Q: What does r2SCAN meta-GGA give for intermetallic CoCuAl6 (No. 187)?
A: The unit cell dimension a is 4.210 Å, the lattice parameter c is 7.496 Å, the mass per unit volume is 4.104 g cm⁻³ and the average nearest-neighbor distance is 2.432 Å.

Q: What does r2SCAN meta-GGA give for intermetallic V2PdAu (No. 123)?
A: The enthalpy of formation is -0.09 eV/atom.